First-principles data

HSE06 (relaxed in HSE06) + transition-state theory with r²SCAN prefactors gives oxygen vacancy in amorphous gallium–zinc oxide (Ga:Zn atomic ratio 1:2) (156-atom sample no. 2) (remark: a learned potential made the glass; not checked against measurements; corrected for the glass's own relaxation) a log10 of the defect's diffusivity in cm²/s (charge +2, at 100 °C) of -27.1, a log10 of the defect's diffusivity in cm²/s (charge +2, at 200 °C) of -21.9, a log10 of the defect's diffusivity in cm²/s (charge +2, at 300 °C) of -18.4 and a log10 of the defect's diffusivity in cm²/s (charge +2, at 400 °C) of -16.0.
r2SCAN gives As-for-Si substitution at the (114)[1-10] symmetric tilt grain boundary in MoSi2 with the C11b structure (substituting for Si 2.0 Å from the boundary plane, one solute atom per 0.81 nm²) (remark: not checked against measurements) a segregation energy from a substitutional site in bulk MoSi2 (negative if bound) of -0.57 eV.
r²SCAN on r²SCAN+rVV10 geometries gives a surface O atom (bonded to Si, and to C of the adsorbate; 1.9 Å below the adsorbate-free surface's top heavy atom) beside reacted hexafluorobutadiene (inserted into a surface Si-O bond) on dehydrated a-SiO2 surface carrying free OH groups (1.4 per nm²) alongside strained, exposed Si atoms (coverage 0.69 per nm²) (remark: one small patch, and a learned potential made the glass; the surface is metastable, as it has a lower form; other products may be lower) a Bader charge of O (ground state) of -1.42 e and a Bader charge of O (with the core hole, counting its charge) of -0.80 e.
scalar-relativistic PBE0 predicts that an isolated neutral Rh–Sb atom pair (lowest electronic state found, head-on collision, by centre-of-mass energy) (remark: not checked against measurements) has a distance of closest approach (at 1 eV) of 1.917 Å, a distance of closest approach (at 3 eV) of 1.838 Å, a distance of closest approach (at 10 eV) of 1.678 Å, a distance of closest approach (at 30 eV) of 1.479 Å, a distance of closest approach (at 100 eV) of 1.218 Å and a distance of closest approach (at 300 eV) of 0.965 Å.
HSE06 + one-dimensional multiphonon theory predicts that Ti on Hf's site in monoclinic HfO2 (space group P21/c) (net spin 1 μB at charge +1 and 0 μB at charge 0) (remark: the host also self-traps holes; from an extrapolated curve; near or past the s-wave limit, so it only shows fast capture; such values missed their lab check badly, and real capture can be far faster) has a direct multiphonon capture cross-section at 300 K (hole capture at charge 0) of 6e-16 cm², a direct multiphonon capture cross-section at 150 K (hole capture at charge 0) of 7.8e-17 cm², a direct multiphonon capture cross-section at 450 K (hole capture at charge 0) of 1.6e-15 cm², a direct multiphonon capture coefficient at 300 K (hole capture at charge 0) of 4e-09 cm³/s and an activation energy of the capture cross-section near 300 K (hole capture at charge 0) of 0.07 eV.
optB88-vdW//rev-vdW-DF2 predicts that the reaction Ni(CH2CHCH2)(Cp)* → Ni(Cp)* + CH2CHCH2* on Ni-terminated δ-Ni2Si(100) (axes b < a < c) (remark: this method puts whole depositions too far uphill) has a reaction energy (each species adsorbed separately) of -0.49 eV.
r2SCAN predicts that boron-site zinc in zinc-blende BAs has a unpaired electrons (charge 0) of 1, a unpaired electrons (charge -1) of 0.0 and a local moment on the Zn atom (charge 0, in its PAW sphere) of 0.07 μB.
CCSD(T)//PBE0-D3(BJ) predicts that the gas-phase reaction InH2(tBu) → InH2 + tBu (remark: not checked against measurements) has a bond dissociation enthalpy at 298 K of 224.8 kJ/mol.
r2SCAN gives zinc diffusing by the vacancy mechanism in tetragonal TiAl3 (space group I4/mmm) (on Al's site, paired with a vacancy of Al, rich limits set by the pure elements or spontaneous vacancies, ignoring other compounds) (remark: this method missed its lab check; an upper bound; diffusion in real samples may be far faster) an activation energy of diffusion with equilibrium vacancies (Ti-rich) of 2.94 eV and an activation energy of diffusion with equilibrium vacancies (Al-rich) of 3.51 eV.
ωB97M-V/C-PCM//B3LYP-D4 gives the oxidation of Ge(SiH3)2(OH)-H (a cluster analogue of SiGe) at its Ge-H bond by ethaneperoxoic acid in aqueous media (3 further explicit waters, etchant at 1 mol/L, one-step oxidation) (remark: this method missed its lab check; probably too high, as this functional overestimates saddles with a long O-O bond) a Gibbs energy of the transition state relative to the separated reactants (Ge-O forms, H-O forms, Ge-H breaks, O-O breaks and 2 H transfers, 25 °C) of 132.0 kJ/mol.
HSE06 predicts that Co on In's site in bixbyite In2O3 (space group Ia-3) (charge +1, spin 1/2, on the In site with 6 O at a mean 2.18 Å, about S6 symmetry, nucleus: In with 6 O at 2.11 to 2.22 Å, 3.82 Å from the atom with the most spin, mean of 6 alike) (remark: the isotropic part lacks core polarization) has an isotropic ¹¹⁵In hyperfine coupling a of 34.4 MHz and an axial ¹¹⁵In hyperfine coupling b (A∥ = a + 2b) of 0.68 MHz.
r2SCAN predicts that interstitial O in amorphous In-Ga-Zn oxide (In:Ga:Zn = 2:1:3) (at a site where it rests at charge 0 as a peroxide ion, with O bonded to Zn at 1.95 Å, Zn at 2.13 Å, In at 2.24 Å, and O bonded to Zn at 2.02 Å, Ga at 2.16 Å, Zn at 2.47 Å, Fermi level at the conduction band minimum, against ½O2) (remark: a learned potential made the glass; not checked against measurements, and a related check on crystals missed; one site in one model) has a formation energy (charge 0) of 0.67 eV.